Task: estimate the PBE result for cubic ScHfCo2(110) (space group Fm-3m, no. 225) (6.7 Å thick).
Answer: surface energy γ 1.8 J/m2

Measurements on Fe (δ, Im-3m) find a mean surface energy of 1.91 J/m² (at melting point, in argon, zero creep).
Task: estimate the PBEsol result for bcc Fe(001) (space group Im-3m, no. 229) (12.6 Å thick).
Answer: surface energy γ 3.0 J/m2